Computed values

Compound, Case, Method, Remark, Energy of the transition state with respect to the separated reactants (free molecule and glass) [eV], Reaction barrier measured from the molecule's most stable state beside the bond [eV]
amorphous SiO2 network, "reaction Si-O + HCl → Si-Cl + H-O of one molecule with one Si-O bond, single typical site: bond length 1.62 Å, Si under attack with 4 O neighbors, departing O with 2 Si neighbors and a bond angle of 140°", r2SCAN on r2SCAN+rVV10 geometries, "barely checked against measurements; a learned potential made the glass; probably about 0.2 eV too low, to judge by coupled cluster on molecules; the attacked bond doesn't fully break", 1.81, 2.00